At the PET-OMAD-S (machine-learned potential) level, CSi7 [P-4m2] shows a mean atomic volume of 17.2 Å³ per atom.
According to HSE06+D3, LaSiTe3 [P-31m] has a calculated lowest direct band-gap energy E_dir of 1.708 eV.
According to rev-vdW-DF2, ScSbSeTe2 [R-3m] has a mean atomic volume of 28.9 Å³ per atom.
According to PET-OMat-S+D3(BJ) (machine-learned potential), Rb2PdH6 [Fm-3m] (-0.5% biaxial strain in the (001) plane) has a mean atomic volume of 16.5 Å³ per atom.
At the GGA-PBEsol level, BaPd2Cd [Pmmn] shows a formation energy from the elements of -0.48 eV/atom.
At the HSE level, Cu4Ge2SeSTe4 [Cm] shows a formation energy from the elements of -0.21 eV/atom.
According to vdW-DF3-opt1, CrB-type scandium monosilicide has a density of states within about 0.2 eV of the Fermi energy of 0.543 states/eV per atom and an average electron speed at the Fermi level of 4.120 10⁵ m/s.
At the PET-OMat-S (machine-learned potential) level, Ti2Sn3 [Fdd2] (remark: without LO-TO splitting) shows an ω_max(Γ) of 252 cm⁻¹.
At the GGA-PBEsol level, ordered Zr0.5Ti0.5Co [Fm-3m] shows an elastic stiffness constant C12 of 129.0 GPa, an elastic stiffness constant C44 of 36.34 GPa, a largest on-site spin moment of 0.539 Bohr magnetons, a polycrystalline Poisson's ratio ν (Hill average) of 0.394, a speed of sound (longitudinal, polycrystalline) of 5.072 km/s and a polycrystalline transverse sound velocity of 2.119 km/s.
According to PBEsol+DMFT, V3Mn4Ga [Pmmm] has a maximum long-time d-shell magnetic moment in the paramagnetic phase of 0.600 Bohr magnetons, a maximum equal-time d-shell moment of 1.994 Bohr magnetons and a quasiparticle mass enhancement factor m*/mb of 1.508.
According to GW (G0W0 from HSE06), Ba4Zn2PNAs2 [Pm] (-1.5% biaxial strain in the (001) plane) (remark: doubtful: the step to a band edge, which was taken from another method's bands, may not hold here) has a calculated Eg of 1.18 eV.
According to r²SCAN, inverse Heusler Fe2CoGe has a formation energy from the elements of -0.11 eV/atom.
At the LAK level, Mg2ZnO3 [P2_1/m] (remark: doubtful: it includes the strain energy of another functional's geometry) shows a formation energy from the elements of -2.56 eV/atom.
At the r²SCAN level, ScHfN [P-6m2] (at 2.5 GPa) shows a mean atomic volume of 15.2 Å³ per atom.
At the r²SCAN level, Ru3RhAl4 [Cmmm] shows a mean atomic volume of 13.2 Å³ per atom.
At the DFT-LDA level, MgSnSTe [P4/mmm] (at 2 GPa) shows a density of states within about 0.2 eV of the Fermi energy of 0.061 states/eV per atom.
According to r²SCAN, ordered Sn0.375Ge0.625Se0.25Te0.75 [Cm] (remark: doubtful: it includes the strain energy of another functional's geometry) has a formation energy from the elements of -0.13 eV/atom.
According to MGGAC, C2H8N6NiS2 [P2_1/c] (remark: doubtful) has a hole effective mass mh* harmonically averaged over directions of 4.877 mₑ.
According to PET-OMAD-S (machine-learned potential), KNa2Cl3 [P-3m1] has a mean atomic volume of 24.6 Å³ per atom.
At the r²SCAN+rVV10 level, TiNb4 [C2/m] (-0.8% uniaxial strain along [100]) shows a density of states within about 0.2 eV of the Fermi energy of 1.363 states/eV per atom.
According to GGA-PBEsol, ordered Ge0.75Si0.25 [P2_1/m] (+1% biaxial strain in the (001) plane) has a mean atomic volume of 22.5 Å³ per atom.
At the GGA-PBEsol level, Mg4Pt2GaGe [P-6m2] shows a mean atomic volume of 17.6 Å³ per atom.
At the RS-DDH level, C38H40Cl6N6O2S2 [P-1] (at 2 GPa) shows a calculated lowest direct band-gap energy E_dir of 1.352 eV.
According to optPBE-vdW, ZrFeCoGa [F-43m] has an elastic stiffness constant C44 of 89.56 GPa, a polycrystalline Poisson's ratio ν (Hill average) of 0.279, a speed of sound (longitudinal, polycrystalline) of 5.892 km/s, a polycrystalline transverse sound velocity of 3.261 km/s and a Debye temperature derived from elastic moduli of 450.3 K.
At the GLLB-SC level, delafossite silver indium oxide (-3% biaxial strain in the (11-20) plane) shows a hole effective mass mh* harmonically averaged over directions of 0.923 mₑ.
At the PBEsol+DMFT level, PtCo3Al [Imm2] (on the lattice of PtCu3Al) shows a maximum long-time d-shell magnetic moment in the paramagnetic phase of 1.117 Bohr magnetons, a maximum equal-time d-shell moment of 1.728 Bohr magnetons and a quasiparticle mass enhancement factor m*/mb of 2.735.
According to HSE06+D3, carbon dioxide (CO2) [P4_2/mnm] has a conduction-band effective mass of 0.71 mₑ.
At the HSE level, Ruddlesden-Popper barium orthostannate (-1% uniaxial strain along [110]) shows an average transverse strain of 0.274 %.
According to HSE, CaInAlSe4 [I-4] (+2% biaxial strain in the (100) plane) has a calculated Eg of 3.14 eV.
According to BEEF-vdW, CaSn2Te3 [P-3m1] has a mean atomic volume of 34.3 Å³ per atom.
At the OFR2 level, HfTi5C4 [P3m1] (at 16 GPa) shows a density of states within about 0.2 eV of the Fermi energy of 0.317 states/eV per atom.
According to GGA-PBEsol, ordered In0.4Ga0.6P [Cm] (-2.4% uniaxial strain along [010]) has a calculated lowest direct band-gap energy E_dir of 1.030 eV. When In0.4Ga0.6P (alloy, F-43m) is measured, the optical gap is 1.85 eV (approximate, 3.5-4 nm film made by ion implantation on GaP(111), optical absorption).